DFT results

Compound	Space group	Case	Method	Remark	Result
amorphous In-Ga-Zn oxide (In:Ga:Zn = 4:1:1)	-	In atom (bonded to 5 O at 2.08 to 2.30 Å), defect-free, quenched sample 6	LAK on r2SCAN geometries	such values missed their lab check, which had only other elements; a learned potential made the glass	¹¹⁵In quadrupole coupling C_Q (eQV_zz/h) 211 MHz
MoSi2	I4/mmm	dissolved Co, rich limits set by the pure elements or spontaneous vacancies, ignoring other compounds	optB86b-vdW on r2SCAN geometries	not checked against measurements; may not be converged with the cell's size; this route is in doubt	activation energy for interstitial diffusion at equilibrium under Mo-rich conditions, referenced to the most stable site 3.83 eV; activation energy for interstitial diffusion at equilibrium under Si-rich conditions, referenced to the most stable site 4.79 eV
O2 adsorbed on Ir(111) precovered with 2.5 Me-amd per nm²	-	1.61 nm² cell, Me-amd: N,N'-dimethylacetamidinate	r2SCAN+rVV10//rev-vdW-DF2	the same calculation in rev-vdW-DF2 missed its lab check on clean surfaces; an adsorbed state may be short-lived	Ead (negative = bound) -1.86 eV
gas-phase unimolecular decomposition of the SeCl(NiPr₂) cation to the SeCl cation and neutral NiPr₂	-	-	ωB97M-V//ωB97X-D3(BJ)	not checked against measurements; the ion is at best metastable	E_diss at 0 K 3.79 eV
a-InGaZnO₄ (cooling rate 3 K/ps)	-	Zn atom (bonded to 4 O; 3.76 Å from the defect) at an O vacancy holding one H (charge -1; as H on metal; the missing O was bonded to 3 Ga; nearest metals Ga at 1.7 Å, Ga at 2.0 Å, Ga at 2.2 Å, Ga at 3.0 Å and Zn at 3.3 Å)	HSE06 on r2SCAN geometries	such values missed their lab check; a learned potential made the glass; metals trap two of the electrons, and in HSE06 such forms are almost never as stable as charge +1	⁶⁷Zn quadrupole coupling constant (C_Q) 13.9 MHz
Si(OH)₃-SiH₂CH₃ + HF₂⁻ in water, Si-Si bond cleavage (cluster model of C-doped silicon)	-	3 further explicit waters, etchant at 1 mol/L, associative path	ωB97M-V/SMD//B3LYP-D4	this method missed its lab check	largest free energy barrier at 25 °C measured from the reactants or any preceding minimum 84.8 kJ mol⁻¹; log10(k_Eyring/s⁻¹) per bond at 25 °C with 1 mol/L etchant -2.1; decimal logarithm of the second-order Eyring rate coefficient per bond in dm³ mol⁻¹ s⁻¹ at 25 °C and infinite dilution -2.1
α-cristobalite SiO₂(101) surface with 2.4 OSi(CH3)3 and 2.4 OH groups per nm²	-	Hf atom (in a molecule with no bond to the surface; bonded to 3 N and 5 C) of intact adsorbed HfCp(NMe2)3, coverage 0.61 per nm²	r2SCAN ΔSCF on r2SCAN+rVV10 geometries	not checked against measurements; one of several forms of this termination; less sure for a transition metal in a compound	ΔEB(Hf 4f7/2) vs. gas-phase CpHf[N(CH3)2]3 (Hf bonded to 3 N and 5 C) -0.70 eV; initial-state part of the Hf 4f7/2 shift (relative to Hf bonded to 3 N and 5 C in gaseous HfCp(NMe2)3) -0.12 eV; final-state (screening) part of the Hf 4f7/2 shift (relative to Hf bonded to 3 N and 5 C in gaseous HfCp(NMe2)3) -0.58 eV
zincblende ZnSe	No. 216	Be atom occupying a Zn lattice site (BeZn), neutral	r2SCAN + T-matrix	not checked against measurements; a lower structure may have been missed; this charge state may not be the stable one	lowest resonance frequency of phonon scattering from scattering phase shifts, sharp and broad resonances alike 3.1 THz
wurtzite GaN	No. 186	Mn atom occupying a Ga lattice site adjacent to a Sc atom occupying a Ga lattice site (MnGa–ScGa), charge -1, spin 5/2, about Cs symmetry, nucleus: N with 3 Ga at 1.90 to 1.91 Å and 1 Mn at 2.07 Å, 2.07 Å from the atom with the most spin	HSE06	-	net p-electron spin within the atom's projector augmented-wave sphere 0.014 electrons
hydroxylated α-Al₂O₃ (0001) facet with bridge-bonded OH at a surface concentration of 15.3/nm²	-	Cr atom (in C5CrO5; bonded to 5 C, and to O of the surface) of the adsorbed product of the step Cr(CO)6 → Cr(CO)5* + CO, coverage 0.73 per nm²	PBEsol ΔSCF on r2SCAN+rVV10 geometries	its lab check passed, but had no case like this; its calibration, in a metal, may not carry over; the product may have lower forms; less sure for a transition metal in a compound	Cr 2p3/2 BE (vs. E_vac of the adsorbate-free surface, one-point calibration to experiment) 579.62 eV
GaAs	No. 216	gold on the gallium sublattice at the Ga core of a vacancy-type Frank partial, Burgers vector 1/3⟨111⟩, line along ⟨110⟩, fault plane (111), lowest core structure found, one defect per 16.0 Å of line	r²SCAN	this method missed its lab check in Si	binding energy to the dislocation (positive = attractive) for a mid-gap Fermi level, charge state 0 at the core and -1 in the bulk 1.73 eV; segregation energy to the dislocation for charge state 0, sign chosen so that positive means attraction 1.94 eV; segregation energy to the dislocation for charge state -1, sign chosen so that positive means attraction 1.42 eV; segregation energy to the dislocation for charge state -2, sign chosen so that positive means attraction 1.26 eV
O vacancy in the vicinity of the a-SiO₂/a-Al₂O₃ interface	-	0.5 Å into the amorphous SiO2 from interface 1	r²SCAN	one site in one model; a metastable level in HSE06; the same calculation in HSE06 missed its lab check	trap energy ET − EV for the +1/0 transition, with respect to the a-Al₂O₃ valence band 0.70 eV
amorphous 3:2:1 indium-gallium-zinc oxide	-	O atom (bonded to 2 In and 1 Ga; to 3 In and 1 Ga without the defect; 2.51 Å from the defect) at an O vacancy holding one H (charge -1; as H on metal; the missing O was bonded to 1 In, 1 Ga and 1 Zn; nearest metals In at 1.9 Å, Ga at 2.0 Å, Zn at 2.4 Å, In at 2.5 Å and Ga at 3.0 Å)	HSE06 on r2SCAN geometries	such values missed their lab check; a learned potential made the glass; it may ionize in a larger cell; metals trap two of the electrons, and in HSE06 such forms are almost never as stable as charge +1; includes a lasting rearrangement of the glass	¹⁷O quadrupole coupling C_Q (eQV_zz/h) 2.87 MHz
ordered Hf₀.₅Zr₀.₅O₂	No. 7	Al atom occupying a Zr lattice site adjacent to the O vacancy (AlZr–VO), polar orthorhombic phase, Hf and Zr in alternate (001) planes, charge 0, spin 1/2, on the O site with 2 Hf and 2 Zr at a mean 2.19 Å, about C1 symmetry, nucleus: O with 2 Hf at 2.11 to 2.19 Å and 2 Zr at 2.19 to 2.36 Å, 4.11 Å from the atom with the most spin	DD-PBE0 on HSE06 geometries	-	isotropic hyperfine parameter a for ¹⁷O -7.60 MHz; ¹⁷O anisotropic HFCC A_aniso (A∥ = A_iso + 2A_aniso) -2.85 MHz; site spin magnetisation (Voronoi-cell integration) 0.050 electrons
Al	No. 225	H in an interstitial position adjacent to a monovacancy (Hᵢ–V_{Al})	RPBE	not checked against measurements	defect formation energy relative to the lowest-energy H site 0.31 eV
the reaction Rh(acac)(CO)2* → Rh(CH3C(O)CHC(CH2)O)(CO)2* + H* on Rh(211) precovered with 5.6 CH3 per nm²	-	1.78 nm² cell, acac: acetylacetonate	harmonic transition-state theory on optB88-vdW//rev-vdW-DF2	the same calculation in rev-vdW-DF2 missed its lab check on clean surfaces' barriers; may be too fast, as any rise to the separated fragments isn't counted	log10 of the forward rate constant in s⁻¹ at 200 °C 7.0; log10 of the forward rate constant in s⁻¹ at 300 °C 7.9; log10 of the forward rate constant in s⁻¹ at 400 °C 8.6; log10 of the reactive sticking probability at 300 °C, assuming no blocking by the layer 0.0
bare (111)-oriented copper surface	-	N atom (bonded to 2 C and Si) of intact adsorbed SiH2(NEt2)2, coverage 0.67 per nm²	r2SCAN+rVV10	-	d(N–C) 1.46 Å; d(N–Si) 1.71 Å; height along the surface normal, measured from the adsorbate-free slab's topmost heavy atom 3.2 Å
Ta2AlC	P63/mmc	interstitial B, B takes a site of C and pushes that atom out, under 1 bar each of B2H6 and H2, if no compound forms	r2SCAN+rVV10 on rescaled r2SCAN geometries	not checked against measurements; the lowest interstitial has a host atom off its site, which may take a high barrier to reach; in the undisturbed crystal it would dissolve less, bind to vacancies more strongly and perhaps move faster; beyond the dilute limit, so only a formal value	common logarithm of the equilibrium B-to-host atom ratio in solid solution at 400 °C -0.9; common logarithm of the equilibrium B-to-host atom ratio in solid solution at 800 °C 1.5
3C-SiC	F-43m	vanadium (V, which isn't a vacancy) on Si's site, 3C polytype, charge 0, spin 1/2, about D2d symmetry, nucleus: Si with 4 C at 1.88 to 1.89 Å, 3.09 Å from the atom with the most spin, mean of 4 alike	DD-PBE0 on HSE06 geometries	the isotropic part lacks core polarization	isotropic hyperfine constant a(²⁹Si) -0.32 MHz; ²⁹Si dipolar hyperfine coupling T (A∥ = a_iso + 2T) -0.38 MHz
CHCHCHCHCCHCH on the Ni/Si-terminated NiSi(010) surface (b < a < c setting)	-	-	RPBE//rev-vdW-DF2	the same calculation in rev-vdW-DF2 missed its lab check	ΔE_form (ref. CH₄(g) and H₂(g)) 8.96 eV
the reaction CH3C(CH2)CH2* → CH3C(CH)CH2* + H* on Al/Cu-terminated θ-CuAl2(101)	-	-	RPBE//rev-vdW-DF2	the surface itself rearranges	Ea from the adsorbed reactant 1.26 eV
interstitial H in amorphous In-Ga-Sn oxide (In:Ga:Sn = 4:1:1)	-	mean over sites	DD-PBE0	a learned potential made the glass; not checked against measurements; some of its traps are shallow in r2SCAN, and may ionise in a larger cell	E(OH beside 2 trapped e⁻) − E(hydride) at charge -1 -0.62 eV
elementary step Si₃H₈(ads) + Cl(ads) → SiH₃SiH₂SiH₂(ads) + HCl(ads) on CoSi(100) (Co/Si termination) precovered with 8.5 Cl atoms/nm²	-	1.17 nm² cell	RPBE//rev-vdW-DF2	the barrier may be too high, as the path starts above the reactants' lowest state; the surface itself rearranges; the layer rearranges into a higher form than its reference, and a lower one may exist; it binds differently on the clean surface	ETS(covered) − ETS(clean), both relative to the gas phase 5.86 eV
freestanding (101)-oriented rutile GeO₂ (P42/mnm) film 6 cation layers thick	-	2×1 cell, with 1 × (O replaced by 2 F) on each face per 46 Å² cell	r2SCAN+rVV10	not checked against measurements; the k-mesh can miss a band edge	electron affinity (EA) based on the bulk conduction band edge, averaged over the top and bottom surfaces 6.81 eV